{"compound": "amorphous multicomponent oxide with In, Ga and Zn cations in a mole ratio of 5:1:6", "system": "In atom (bonded to 5 O; 3.97 Å from the defect) at interstitial H (charge +1; as a hydroxyl; nearest metals Zn at 2.4 Å, In at 2.5 Å, In at 2.6 Å, In at 2.7 Å and In at 3.0 Å)", "method": "HSE06 on r2SCAN geometries", "remark": "such values missed their lab check, which had only other elements; a learned potential made the glass; the structure isn't a minimum in HSE06; the sign means little, as η is near 1", "indium-115 quadrupolar coupling C_Q [MHz]": 152}
{"compound": "amorphous In-Ga oxide (In:Ga = 2:1)", "system": "In atom (bonded to 6 O; 3.34 Å from the defect) at interstitial H (charge -1; as H on metal; nearest metals In at 1.8 Å, In at 1.8 Å, Ga at 3.0 Å, Ga at 3.1 Å and In at 3.3 Å)", "method": "r2SCAN", "remark": "such values missed their lab check, which had only other elements; a learned potential made the glass; usually not the lowest form at this charge", "indium-115 quadrupolar coupling C_Q [MHz]": -127, "quadrupolar asymmetry": 0.87}
{"compound": "In-Zn-O in the amorphous phase (In:Zn at. ratio 2:1)", "system": "In atom (bonded to 5 O; 3.96 Å from the defect) at interstitial H (charge +1; as a hydroxyl; nearest metals Zn at 2.4 Å, In at 2.6 Å, In at 2.8 Å, In at 2.8 Å and In at 3.4 Å)", "method": "r2SCAN", "remark": "such values missed their lab check, which had only other elements; a learned potential made the glass; includes a lasting rearrangement of the glass", "indium-115 quadrupolar coupling C_Q [MHz]": 178, "quadrupolar asymmetry": 0.35}
{"compound": "amorphous multicomponent oxide with In, Ga and Zn cations in a mole ratio of 10:1:1", "system": "In atom (bonded to 6 O; 3.84 Å from the defect) at an O vacancy with one H 3.1 Å away (charge -1; as H on metal; the missing O was bonded to 4 In; the metals nearest to the vacant site are In at 1.7 Å, In at 1.9 Å, In at 2.2 Å, In at 3.1 Å and In at 3.7 Å)", "method": "r2SCAN", "remark": "such values missed their lab check, which had only other elements; a learned potential made the glass; it may ionize in a larger cell; metals trap two of the electrons, and in HSE06 such forms are almost never as stable as charge +1", "indium-115 quadrupolar coupling C_Q [MHz]": -137, "quadrupolar asymmetry": 0.89}
{"compound": "amorphous multicomponent oxide with In, Ga and Zn cations in a mole ratio of 3:2:1", "system": "In atom (bonded to 7 O; to 6 O without the defect; 2.58 Å from the defect) at interstitial H (charge +1; as a hydroxyl; nearest metals Zn at 2.3 Å, Ga at 2.4 Å, In at 2.6 Å, Ga at 3.0 Å and In at 3.0 Å)", "method": "LAK on r2SCAN geometries", "remark": "such values missed their lab check, which had only other elements; a learned potential made the glass; the sign means little, as η is near 1", "indium-115 quadrupolar coupling C_Q [MHz]": -69}
{"compound": "melt-quenched amorphous InGaZnO4 (quench rate 3 K/ps)", "system": "In atom (with a share of the trapped electrons; neighbours O at 2.19, 2.19, 2.37 and 2.38 Å; nearest metal Ga at 2.64 Å; 4.89 Å from the defect) at an O vacancy holding one H (charge -1; as H on metal; the missing O was bonded to 1 In, 1 Ga and 1 Zn; nearest metals Zn at 1.7 Å, In at 2.0 Å, Ga at 2.6 Å, Ga at 3.4 Å and Ga at 3.6 Å)", "method": "LAK on r2SCAN geometries", "remark": "such values missed their lab check, which had only other elements; a learned potential made the glass; metals trap two of the electrons, and in HSE06 such forms are almost never as stable as charge +1; the sign means little, as η is near 1", "indium-115 quadrupolar coupling C_Q [MHz]": -422, "quadrupolar asymmetry": 0.94}
{"compound": "amorphous In-Zn oxide (In:Zn = 5:1)", "system": "In atom (bonded to 6 O at 2.06 to 2.50 Å), defect-free, quenched sample 7", "method": "r2SCAN with semicore states", "remark": "such values missed their lab check, which had only other elements; a learned potential made the glass", "indium-115 quadrupolar coupling C_Q [MHz]": 297}
{"compound": "In-Ga-O in the amorphous phase (In:Ga at. ratio 3:1)", "system": "In atom (bonded to 5 O; to 6 O without the defect; 2.20 Å from the defect) at an O vacancy (charge 0; the missing O was bonded to 4 In; nearest metals In at 1.5 Å, In at 2.2 Å, In at 2.2 Å, In at 2.5 Å and In at 3.7 Å)", "method": "HSE06 on r2SCAN geometries", "remark": "such values missed their lab check, which had only other elements; a learned potential made the glass", "indium-115 quadrupolar coupling C_Q [MHz]": -150}
{"compound": "In2O3 (amorphous)", "system": "In atom (neighbours O at 2.11, 2.15, 2.16, 2.17, 2.18 and 2.32 Å; nearest metal In at 2.95 Å; 2.38 Å from the defect) at interstitial H (charge +1; as a hydroxyl; nearest metals In at 2.4 Å, In at 2.7 Å, In at 2.7 Å, In at 2.8 Å and In at 2.8 Å)", "method": "r2SCAN", "remark": "such values missed their lab check, which had only other elements; a learned potential made the glass", "indium-115 quadrupolar coupling C_Q [MHz]": -183, "quadrupolar asymmetry": 0.83}
{"compound": "amorphous In-Zn oxide (In:Zn = 1:2)", "system": "In atom (bonded to 6 O at 2.15 to 2.48 Å), defect-free, quenched sample 5", "method": "LAK on r2SCAN geometries", "remark": "such values missed their lab check, which had only other elements; a learned potential made the glass", "indium-115 quadrupolar coupling C_Q [MHz]": 249}